crystal	symmetry	case	method	result
MgTlO6Br	P312	-	DFT (r2SCAN)	calculated density 6.479 g/cm^3; average nearest-neighbor distance ⟨d_NN⟩ 1.874 angstrom; length of lattice vector a 5.068 angstrom; unit-cell parameter c 4.662 angstrom; average Br-site bond length (6 nearest neighbors) 1.795 angstrom
Sc2SnP	Cmcm	-	DFT (r2SCAN)	calculated density 4.635 g/cm^3; average nearest-neighbor distance ⟨d_NN⟩ 2.628 angstrom; length of lattice vector a 4.020 angstrom; b lattice parameter 21.50 angstrom; unit-cell parameter c 3.972 angstrom; average Sn-site bond length (9 nearest neighbors) 2.990 angstrom
ScAgCuIn	F-43m	+2% biaxial strain in the (001) plane	DFT (r2SCAN)	calculated density 7.680 g/cm^3; average nearest-neighbor distance ⟨d_NN⟩ 2.856 angstrom; d_min(Sc–first shell) 2.856 angstrom; maximum first-shell bond length around scandium 2.856 angstrom; ε_⊥ (normal to the (001) plane) -2.740 %
Al3InP2Sb2	Cm	-	hybrid DFT (HSE06)	calculated density 4.037 g/cm^3; average nearest-neighbor distance ⟨d_NN⟩ 2.476 angstrom; length of lattice vector a 13.90 angstrom; b lattice parameter 4.160 angstrom; unit-cell parameter c 7.247 angstrom; interaxial angle β in the conventional cell 100.3 degrees
LiCdTeI	R3m	-	DFT (r2SCAN)	calculated density 4.486 g/cm^3; average nearest-neighbor distance ⟨d_NN⟩ 2.783 angstrom; length of lattice vector a 4.616 angstrom; unit-cell parameter c 22.50 angstrom; average Cd-site bond length (4 nearest neighbors) 2.844 angstrom
CaCdO2	P4/mmm	-	DFT (r2SCAN)	calculated density 5.735 g/cm^3; average nearest-neighbor distance ⟨d_NN⟩ 2.369 angstrom; average distance between Ca and its 6 nearest neighbours 2.373 angstrom; average distance between Cd and its 6 nearest neighbours 2.373 angstrom
HgZnPb2Bi4	I-4	-	DFT (r2SCAN)	calculated density 8.277 g/cm^3; average nearest-neighbor distance ⟨d_NN⟩ 2.826 angstrom; length of lattice vector a 6.700 angstrom; unit-cell parameter c 13.55 angstrom; average Pb-site bond length (4 nearest neighbors) 3.020 angstrom
MgBeGe2As4	I-4	-	DFT (PBEsol)	calculated density 4.507 g/cm^3; average nearest-neighbor distance ⟨d_NN⟩ 2.355 angstrom; length of lattice vector a 5.616 angstrom; unit-cell parameter c 11.17 angstrom; average distance between As and its 4 nearest neighbours 2.431 angstrom
AgLiAl2Se4	I-4	-	hybrid DFT (HSE06)	calculated density 4.192 g/cm^3; average nearest-neighbor distance ⟨d_NN⟩ 2.452 angstrom; length of lattice vector a 5.944 angstrom; unit-cell parameter c 10.87 angstrom; average distance between Al and its 4 nearest neighbours 2.397 angstrom
La2InAl	Fm-3m	-	DFT (r2SCAN)	calculated density 5.913 g/cm^3; average nearest-neighbor distance ⟨d_NN⟩ 3.370 angstrom; length of lattice vector a 7.783 angstrom; average Al-site bond length (8 nearest neighbors) 3.370 angstrom
Ca2YAuO6	Fm-3m	-	DFT (r2SCAN)	calculated density 5.617 g/cm^3; average nearest-neighbor distance ⟨d_NN⟩ 2.156 angstrom; length of lattice vector a 8.175 angstrom; average Ca-site bond length (12 nearest neighbors) 2.892 angstrom
W4Cr	I4/m	-	DFT (r2SCAN)	calculated density 17.33 g/cm^3; average nearest-neighbor distance ⟨d_NN⟩ 2.670 angstrom; length of lattice vector a 6.958 angstrom; unit-cell parameter c 3.117 angstrom; average W-site bond length (14 nearest neighbors) 2.877 angstrom